tetragonal Hf4TiN4 (I4/m, No. 87), (310) surface plane by DFT-PBEsol => surface energy 1.83 J/m²
chalcopyrite MgSiAs2 (I-42d, No. 122) by full matrix elements in PBEsol, on HSE06's bands => electron mobility from full matrix elements 530 cm²/(V s)
monoclinic Ga2AlTe3 (C2/m, No. 12) by Boltzmann equation in r2SCAN+D4 => share of the lattice thermal conductivity that is tunnelling between modes at 300 K by the Boltzmann equation in r2SCAN 1.00 %, mean lattice thermal conductivity at 300 K by the Boltzmann equation in r2SCAN 5.72 W/(m K), mean width of the phonons, as a share of their frequency, in r2SCAN with dispersion forces at 300 K 0.8 %, lattice thermal conductivity in its worst direction at 300 K by the Boltzmann equation in r2SCAN 0.84 W/(m K), ratio of the lattice thermal conductivity in r2SCAN with dispersion forces at 300 K in the best direction to that in the worst 13.6
MnSc2O4 (Fd-3m) by hybrid DFT (HSE06) => formation energy -3.22 eV per atom
AgOF (P21/c), (100) surface by DFT (r2SCAN) => surface energy 0.19 J/m²
rhombohedral Pt3Se4 (R-3m, No. 166) by r2SCAN+D4 => width of the hyperbolic range of photon energy 0.00 eV, chroma C* 0.0, lightness L* 80, redness a* 0.00, yellowness b* 0.0, least plasma energy over polarisations 2.41 eV
orthorhombic K2NaInSb2 (Cmce, No. 64) by r2SCAN+rVV10 => density 3.82 g/cm³, energy above competing phases -72 meV/atom, cohesive energy 2.49 eV/atom; vs experimental value: K2NaInSb2 (phase not stated): density 3.784 g/cm³ (calculated from X-ray cell)
triclinic Cu3Mo2O8(OH)2 (P-1, No. 2) by r2SCAN+U => calculated Kane energy of the transition across the least direct gap 0.00 eV, calculated height of the onset of absorption above the band gap 0.37 eV, birefringence at 589 nm 0.125, refractive index at 589 nm 2.23; vs experimental value: Cu3Mo2O8(OH)2 (lindgrenite, P21/c): refractive index 2.002 (at 589 nm)
tetragonal Sm5Ir2Tl (I4/mcm, No. 140) by DFT (r2SCAN) => formation energy -0.68 eV per atom
orthorhombic Tm3Fe2Ge3 (Cmcm, No. 63) by DFT (r2SCAN) => bulk modulus 97 GPa
BeSiBiP (Cc) by DFT (r2SCAN) => formation energy -0.02 eV per atom
orthorhombic SrZrO3 (Pnma, No. 62) by strained cells' levels (r2SCAN, without spin-orbit coupling) => holes' deformation potential 3.3 eV
cubic TaRhSn (F-43m, No. 216) by hybrid DFT (HSE06) => calculated least direct gap 2.09 eV
hexagonal tungsten bronze-type AlF3 by hybrid DFT (HSE06) => calculated band gap 10.26 eV; vs experimental value: AlF3 (R-3c): band gap 11.0 eV (approximate value)
Sr3Y2Ge3O12 garnet by hybrid DFT (HSE06) => calculated least direct gap 5.05 eV, calculated band gap with spin-orbit coupling 5.05 eV
orthorhombic KZnScTe3 (Cmcm, No. 63) by r2SCAN+rVV10 => volume 30.4 Å³ per atom
cubic Al8SbAs7 (F-43m, No. 216), temperature: 300, grain: 2 by Boltzmann equation in r2SCAN => mean lattice thermal conductivity at 300 K by the Boltzmann equation in r2SCAN 57.08 W/(m K), lattice thermal conductivity in its worst direction at 300 K by the Boltzmann equation in r2SCAN 57.08 W/(m K), ratio of the best direction's lattice thermal conductivity to the worst's at 300 K by the Boltzmann equation in r2SCAN 1.00, mean width of the phonons, as a share of their frequency, at 300 K by the Boltzmann equation in r2SCAN 0.30 %
rhombohedral Sc3Ti5N8 (R-3m, No. 166) by DFT (r2SCAN) => bulk modulus 264 GPa
NaCl-type YC by DFT (r2SCAN) => magnetic moment 0.00 μB per atom
rhombohedral Fe6CoGe (R-3m, No. 166), j: 1.5, double counting: fixed, bands: r2scan, kelvin: 600 by r2SCAN+DMFT at 600 K with J = 1.5 eV and a fixed double counting, paramagnetic, with an assumed rate for phonons => paramagnet's resistivity at 600 K by DMFT 146 μΩ cm, paramagnet's Seebeck coefficient at 600 K by DMFT 4.3 μV/K
rhombohedral Ca2Rh3Ga (R-3m, No. 166) by DFT (r2SCAN) => ratio of the second-greatest to the greatest of the three principal plasma energies 0.84, share of sunlight that a flat surface absorbs 37 %, transmittance of daylight through a film 200 nm thick 0.00 %, plasmonic quality −ε1/ε2 at 555 nm 0.47, reflectance at 555 nm 64 %, contrast of the reflectance between polarisations at 555 nm 2 points
triclinic FeVMoO7 (P-1, No. 2) by Boltzmann equation in r2SCAN+U (remark: without scattering by spins) => ratio of the best direction's lattice thermal conductivity to the worst's at 300 K by the Boltzmann equation in r2SCAN+U 1.73, lattice thermal conductivity in its worst direction at 300 K by the Boltzmann equation in r2SCAN+U 1.12 W/(m K), mean lattice thermal conductivity in r2SCAN+U at 300 K 1.50 W/(m K)
Ti4CrTe2 (I4/mcm), gap: HSE06, wavelength: 365, period: 100, width: 30, height: 150 by Meep, on r2SCAN => wire-grid extinction ratio at 365 nm 32.7 dB, wire-grid transmittance at 365 nm 65 %
tetragonal La2ZnO2 (I4/mmm, No. 139) by anisotropic Eliashberg theory in r2SCAN => superconducting temperature by anisotropic Eliashberg theory in r2SCAN, with any correction for spin-orbit coupling 6.3 K